DFT results

crystal	space group	case	theory	remark	result
Hg3Zn2S5	I-4m2	+1% strain along the [001] axis, no transverse cell relaxation	HSE06	-	calculated VBM–CBM gap 1.24 eV
HfZr2C2	P3m1	-	HSE06	doubtful: it includes the strain energy of another functional's geometry	formation energy from the elements -0.86 eV/atom
Al4BN4As	R3m	-	MACE-MPA-0 (machine-learned potential)	-	volume per atom 12.1 Å3/atom
Ca2SOCl2	C2	-	r2SCAN+D3(BJ)	-	calculated min. direct gap 3.213 eV
Co2Sb3	R-3c	-	PBEsol	-	minimum optical phonon frequency ω_min at the Γ point (imaginary modes negative) 74.17 1/cm
Cd7STe6	R3m	biaxially strained by +1% in the (0001) plane	PBEsol	-	volume per atom 33.2 Å3/atom
ZrAuSb	Pnma	-	MS-B86bl	doubtful: it includes the strain energy of another functional's geometry	formation energy from the elements -0.54 eV/atom
Ge5Si5C2	Cm	-	PBEsol	-	calculated VBM–CBM gap 0.00 eV
Mg2TaN3	C2/c	+1.5% uniaxial strain along [010]	mBEEF	-	calculated min. direct gap 2.704 eV
Cs2FeBrF6	I4/mmm	+2.4% strain along the [110] axis, no transverse cell relaxation	r2SCAN	-	largest atomic spin magnetic moment 4.219 Bohr magnetons; E_strain 1.011 meV atom⁻¹; σ (uniaxial, tension positive) 1.076 GPa
PuCo2Si2	Fmmm	uniaxial [100] strain of +1.5%	PBEsol	-	net magnetization 0.00 μ_B/atom
WMn2Zn	P4/mmm	-	LDA	-	net magnetization 0.41 μ_B/atom
TiNbMoAl2	P-1	+1% uniaxial strain along [001]	PBEsol	-	calculated VBM–CBM gap 0.00 eV
SrCu2Se4	I4_1/a	-	vdW-DF-cx	doubtful: it includes the strain energy of another functional's geometry	formation energy from the elements -0.54 eV/atom
Cu2ZnSiTe4	Ama2	-	PBEsol	-	median optical transition energy 3.006 eV; energy relative to the ordered I-42m structure 3.160 meV atom⁻¹
In3Al2P3As2	R3m	-	HSE06	-	calculated VBM–CBM gap 1.53 eV
CoPt2	I4/mmm	biaxially strained by -1% in the (001) plane	MEAM (force field)	-	volume per atom 13.9 Å3/atom
InGa3As2Sb2	Pmm2	-	PBE0-1/3	-	calculated min. direct gap 1.268 eV
MgAl2TiO6	P-3m1	-	r2SCAN	-	density ρ 3.410 g/cm³; ⟨d_NN⟩ 1.839 Å; lattice parameter a 2.998 Å; c 13.89 Å; ⟨d⟩ from the Ti site to its 6 NNs 1.973 Å
Au2CuSn4	C2/m	biaxially strained by +1.5% in the (010) plane	r2SCAN	doubtful	E_strain 3.512 meV atom⁻¹
Mg6CdAl	P4/mmm	cell parameters taken from Mg6InAl	r2SCAN	-	⟨d_NN⟩ 3.086 Å; ⟨d⟩ from the Cd site to its 12 NNs 3.138 Å
Ba3SrTi4O10	I4/mmm	-	HISS	-	net magnetization 0.00 μ_B/atom
Mg8S3Se4Te	P4/mmm	-	LDA	-	volume per atom 19.7 Å3/atom
LiSc2NbO6	R3	-	PBEsol	-	strong-absorption onset (α = 10 μm⁻¹) 3.934 eV; R(589 nm) 16.31 %; n at 589 nm 2.355; k at 589 nm 0.000; n at 193 nm 2.119; k at 193 nm 1.293
Y2ScGaN4	C2	-	MN15	doubtful: it includes the strain energy of another functional's geometry	energy relative to the ordered Pmm2 structure 24.02 meV atom⁻¹
Fe2Co5Ni5	C2/m	-	BEEF-vdW	-	density of states N(E) averaged over approximately E_F ± 0.4 eV 1.006 states/eV per atom; spin polarisation near the Fermi level -65.02 %; largest atomic spin magnetic moment 2.653 Bohr magnetons
MgVF6	C2/m	biaxially strained by +1% in the (100) plane	MACE-MPA-0+D3(BJ) (machine-learned potential)	-	E_strain 0.813 meV atom⁻¹; average in-plane stress (tensile positive) 0.899 GPa
HfZr3Pb2As2	P3m1	-	HSE06	-	density of states N(E) averaged over approximately E_F ± 0.4 eV 0.595 states/eV per atom
ZrPt5Ag2	I4/mmm	-	SevenNet-l3i5 (machine-learned potential)	-	Hill shear modulus 50.24 GPa; VRH Young's modulus 137.9 GPa; elastic tensor component C11 247.6 GPa; elastic tensor component C12 170.7 GPa; elastic tensor component C13 145.5 GPa; elastic tensor component C33 214.2 GPa
Pb3Mg2Se5	R-3m	biaxially strained by +1% in the (11-20) plane	HSE06	-	calculated min. direct gap 1.123 eV; E_strain 1.481 meV atom⁻¹; average in-plane stress (tensile positive) 0.943 GPa
C5N4	R3c	P = 1 GPa	PBEsol+D3(BJ)	doubtful	hole effective mass (harmonic mean over directions) 2.594 mₑ
MoPbO2	P3m1	-	rev-vdW-DF2	-	volume per atom 14.5 Å3/atom